First-principles data

r2SCAN+rVV10 predicts that Hf<sub>0.5</sub>Zr<sub>0.5</sub>O<sub>2</sub> in the monoclinic P21/c phase with cation-site fractions of 12.5% Gd and 6.25% Ti and a compensating O-site vacancy fraction of 3.12% (zero stress, one Hf<sub>13</sub>Zr<sub>13</sub>Gd<sub>4</sub>Ti<sub>2</sub>O<sub>62</sub> special quasirandom structure (SQS)) has an effective coordination number around Ti of 5.3, a mean interatomic distance from Ti to its bonded neighbors of 1.955 Å, an effective coordination number around O of 3.3 and a mean interatomic distance from O to its bonded neighbors of 2.126 Å.
r2SCAN+rVV10 predicts that the tetragonal polymorph of HfO<sub>2</sub> (P42/nmc) with titanium replacing 6.25% of the host cations (on a (111) polar-phase template at +3% epitaxial strain, in its own energetically favored orientation, one Hf<sub>30</sub>Ti<sub>2</sub>O<sub>64</sub> quasirandom configuration) (remark: the tetragonal cell is distorted, and is tetragonal only on average) has an effective coordination number around Ti of 4.8, a mean interatomic distance from Ti to its bonded neighbors of 1.926 Å, an effective coordination number around Hf of 6.4, a mean interatomic distance from Hf to its bonded neighbors of 2.125 Å, an effective coordination number around O of 3.1 and a mean interatomic distance from O to its bonded neighbors of 2.110 Å.